| compound | system | method | shortest O-Rh distance [Å] | Bader charge of the O solute [e] | expansion normal to the boundary, relative to the clean one [Å] |
|---|---|---|---|---|---|
| oxygen impurity at the Σ5 (310)[001] symmetric tilt boundary in fcc rhodium | interstitial segregant, 1.09 atoms/nm² of boundary | DFT-r2SCAN | 1.96 | -0.87 | 0.07 |